Computed values

With GGA-PBEsol, we obtain for Y3AuIn5 in P-62m, hexagonal a bulk modulus B of 73 GPa.

Calculations on CaPb2Te3 in C2/m, monoclinic with PET-MAD-S 1.6 (machine-learned potential) yield a bulk modulus B of 39 GPa.

Calculations on SrMg2La in Fm-3m, cubic with GGA-PBEsol yield a bulk modulus B of 29 GPa.

With GGA-PBEsol, we obtain for CsScS2 in P63/mmc, hexagonal a bulk modulus B of 51 GPa.

Calculations on Mn2CSb in P63/mmc, hexagonal with r²SCAN yield a bulk modulus B of 107 GPa.

With PET-OMat-S (machine-learned potential), we obtain for Sc2OsNi in P4/mmm, tetragonal a bulk modulus B of 125 GPa.

With r²SCAN, we obtain for HfMnRhCo in F-43m, cubic a bulk modulus B of 172 GPa.

Calculations on La5Ag2Sn in I4/mcm, tetragonal with PET-OMat-S (machine-learned potential) yield a bulk modulus B of 40 GPa.

With MACE-MPA-0 (machine-learned potential), we obtain for Ag4Sn in C2/m, monoclinic (remark: doubtful) a bulk modulus B of 69 GPa.

Calculations on Hf2MoPb in P4/mmm with r²SCAN yield a bulk modulus B of 134 GPa.

Calculations on Fe2PtNi3 in R-3m, rhombohedral with EAM (force field) yield a bulk modulus B of 179 GPa.

Calculations on GeTeS4 in P2/m, monoclinic with rev-vdW-DF2 yield a bulk modulus B of 33 GPa.

With MACE-MPA-0 (machine-learned potential), we obtain for Hf4Ni3 in P6/mmm a bulk modulus B of 136 GPa.

Calculations on CrPt in Pmma, orthorhombic (on the lattice of VPt) with GGA-PBEsol yield a bulk modulus B of 223 GPa.

With PET-OMAD-S (machine-learned potential), we obtain for SrCaCu2As2 in P-3m1, trigonal a bulk modulus B of 63 GPa.

Calculations on NaAlSe2 in P-3m1, trigonal with r²SCAN yield a bulk modulus B of 53 GPa.